Computed values

Calculations on Sr2YMoO6 double perovskite with r²SCAN+U yield a ratio of bulk to shear moduli (K/G) of 2.09, a longitudinal wave velocity of 6.60 km/s, a transverse elastic wave velocity v_t of 3.57 km/s, an average speed of sound of 3.98 km/s, a T_Debye of 493 K and a theoretical minimum κ_L of 1.3 W/mK.
Calculations on MgZn4Al [F-43m, No. 216] with r2SCAN yield a L* (CIELAB colour) of 95, an a* value of 0.00, a CIE 1976 b* coordinate of 2 and a C*_ab of 2.
Calculations on Th4P3S [R-3m, No. 166] with r2SCAN yield a density of states at the Fermi energy including spin-orbit interaction of 0.60 per eV per atom.
Calculations on Ba3RhCu [P21/m] with r2SCAN yield an elastic constant C44 of 11.6 GPa, an elastic constant C55 of 7.7 GPa, an elastic constant C66 of 5.5 GPa, an elastic constant C15 of 5.5 GPa, an elastic constant C25 of -2.4 GPa and an elastic constant C35 of -2.6 GPa.
With r2SCAN, we obtain for V5Ge2B [I4/mcm, No. 140] a (ρλ)_max (worst transport axis) of 19.3 ×10⁻¹⁶ Ω m².
Calculations on C24H22N4O8S2 [P-1, No. 2] with r²SCAN+rVV10 yield a computed bandgap of 2.60 eV.
Calculations on Cs2RbNp2O7 [P-1, No. 2] with r²SCAN+U yield a nearest-neighbour bond length d(Np–O) of 1.90 Å, a nearest-neighbour bond length d(Rb–O) of 3.04 Å and a nearest-neighbour bond length d(Cs–O) of 3.10 Å.
With r2SCAN, we obtain for YAgSnSe3 [Cmcm] an avg. Bader charge (Ag) of 0.12 e, an avg. Bader charge (Y) of 1.94 e, an avg. Bader charge (Sn) of 1.03 e and an avg. Bader charge (Se) of -1.03 e.
With r2SCAN, we obtain for CoNi14Ru [Amm2, No. 38] a V_zz(Co) of -1.95 ×10²¹ V/m², a η_Q(Co) of 0.68, a magnitude of C_Q(Co) of 19.8 MHz and a highest zero-field quadrupole resonance frequency of the Co nuclei of 4.03 MHz.
With r2SCAN, we obtain for Nb6MnGa2 [P-62m, No. 189] a plasma energy of 3.55 eV, a square root of the mean-square Fermi velocity of 3.29 ×10⁵ m/s, a product of resistivity and mean free path of 14.1 ×10⁻¹⁶ Ω m², a plasma frequency along the direction where it is lowest of 2.21 eV, an ω_p,max of 5.30 eV and a ρλ along the most favorable axis of 6.53 ×10⁻¹⁶ Ω m².
Calculations on SrMgPd2 [R-3m, No. 166] with r2SCAN yield a cell volume per atom of 23.2 Å³ per atom.
With r²SCAN shifted to the HSE06 gap, we obtain for BaLaON [Pca21] an a-axis refractive index at 589 nm of 2.35, a refractive index along the b axis at 589 nm of 2.35 and a RI at 589 nm (along c) of 2.27.
With r2SCAN, we obtain for Sr3Pd8Au [R-3m, No. 166] a width of the energy range where the principal components of Re ε differ in sign of 0.00 eV and a mean imaginary dielectric constant ε₂ due to interband transitions at wavelengths of 800 to 2500 nm of 33.
Calculations on Rb3Na2CeF9 [P-3m1, No. 164] with r2SCAN yield an energy above the convex hull of 57 meV atom⁻¹, a cohesive energy E_c of 4.39 eV/atom and a ρ of 3.80 g/cm^3.
Calculations on C30H32Cl2Cu2N6O2S2 [C2/m, No. 12] with r²SCAN+rVV10 shifted to the HSE06 gap yield a RI (long-wavelength limit) of 1.91, an ion-clamped dielectric constant of 3.63, a refractive index n (λ = 589 nm) of 2.05, a long-wavelength birefringence of 0.392, a birefringence at 589 nm of 0.601 and a photon energy hν at the 1 per micron onset of direct absorption of 2.60 eV.
Calculations on RbTlGeOSe2 [C2/m] with r²SCAN+rVV10 yield a V_zz(Ge) of 8.89 ×10²¹ V/m², a η_Q(Ge) of 0.36, a magnitude of C_Q(Ge) of 42.1 MHz, a highest zero-field quadrupole resonance frequency of the Ge nuclei of 6.95 MHz, a V_zz(O) of -9.02 ×10²¹ V/m² and a η_Q(O) of 0.96.
Calculations on ZrTaAlC [P-3m1, No. 164] with r2SCAN yield a wavelength at the reflectance minimum of 540 nm and a R at the reflectance dip of 43 %.
With r²SCAN+U, we obtain for Rb3Ag2CoF9 [C2/m] a computed bandgap of 0.00 eV.
Calculations on RhIr3Ga4 [P4/mmm, No. 123] with r2SCAN yield a Bader volume averaged over Rh sites of 15.7 Å^3, a Bader volume averaged over Ir sites of 18.1 Å^3 and a Bader volume averaged over Ga sites of 10.0 Å^3.
With r2SCAN, we obtain for SrNi3Cu9 [C2/m] a L* (CIELAB colour) of 81, an a* value of 1, a CIE 1976 b* coordinate of 2 and a C*_ab of 3.
Calculations on KTlFeCl5 [C2/c, No. 15] with r²SCAN+U+rVV10 yield an effective density of states in the valence band at 300 K of 4.7e+20 cm^-3 and an energy offset ΔE to the next same-spin valence band of 0.00 eV.
Calculations on Mg7Pd [R-3m] with r2SCAN yield a computed bandgap of 0.00 eV.
With r2SCAN, we obtain for LaCrO4(OH) [P2_1/c, No. 14] a Bader volume averaged over La sites of 17.8 Å^3, a Bader volume averaged over Cr sites of 7.1 Å^3, a Bader volume averaged over O sites of 15.4 Å^3 and a Bader volume averaged over H sites of 3.0 Å^3.
With r2SCAN, we obtain for SrAlSn3 [C2/m, No. 12] a Sr 4d projected DOS at the Fermi level (states/eV per Sr atom) of 0.23, an Al 3p projected DOS at the Fermi level (states/eV per Al atom) of 0.27, a Sn 5s projected DOS at the Fermi level (states/eV per Sn atom) of 0.058 and a Sn 5p projected DOS at the Fermi level (states/eV per Sn atom) of 0.35.
With r²SCAN + SOC, we obtain for RbKSeO3 [P-3m1, No. 164] a band gap E_g including spin-orbit coupling (r2SCAN) of 4.75 eV.
Calculations on SrNiC [P4/nmm, No. 129] with r²SCAN+rVV10 yield a shear elastic modulus of 28.4 GPa, a modulus of elasticity of 73.9 GPa, a ν of 0.30, a ρ of 4.97 g/cm^3, a bulk modulus of 59.8 GPa and a universal elastic anisotropy index of 5.4.
With r²SCAN+rVV10 shifted to the HSE06 gap, we obtain for Rb2AgPBr6 [Fm-3m, No. 225] a RI (long-wavelength limit) of 2.52, an ion-clamped dielectric constant of 6.35, a refractive index n (λ = 589 nm) of 3.34, a photon energy hν at the 1 per micron onset of direct absorption of 2.29 eV, a computed optical absorption onset relative to E_g of 1.33 eV and a photon energy hν at the 10 per micron onset of direct absorption of 2.29 eV.
Calculations on Pt2Cu3Zn6 [P1, No. 1] with r2SCAN yield an ε_1 at 633 nm of -14 and an imaginary part of the dielectric function at 633 nm of 12.
Calculations on ScMgZrAg [P4mm, No. 99] with r2SCAN yield a magnitude of C_Q(Mg) of 2.00 MHz, a highest zero-field quadrupole resonance frequency of the Mg nuclei of 0.599 MHz, a V_zz(Zr) of 0.41 ×10²¹ V/m², a η_Q(Zr) of 0.00, a magnitude of C_Q(Zr) of 1.73 MHz and a highest zero-field quadrupole resonance frequency of the Zr nuclei of 0.518 MHz.
With r²SCAN+rVV10, we obtain for PbCl2-type BaBrCl [Pnma] a V_zz(Ba) of -4.27 ×10²¹ V/m², a η_Q(Ba) of 0.87, a magnitude of C_Q(Ba) of 24.4 MHz, a highest zero-field quadrupole resonance frequency of the Ba nuclei of 13.6 MHz, a V_zz(Br) of -4.52 ×10²¹ V/m² and a η_Q(Br) of 0.11.
With r2SCAN, we obtain for TaNbS [P4/nmm, No. 129] an optical reflectivity R at 450 nm of 44 %, an optical reflectivity R at 550 nm of 52 %, an optical reflectivity R at 633 nm of 56 % and an optical reflectivity R at 650 nm of 57 %.
Calculations on Ti2FeRhSb2 [R3m, No. 160] with r2SCAN yield a plasma energy of 1.21 eV, a square root of the mean-square Fermi velocity of 1.77 ×10⁵ m/s, a product of resistivity and mean free path of 63.6 ×10⁻¹⁶ Ω m², a plasma frequency along the direction where it is lowest of 0.29 eV, an ω_p,max of 1.47 eV and a ρλ along the most favorable axis of 43.6 ×10⁻¹⁶ Ω m².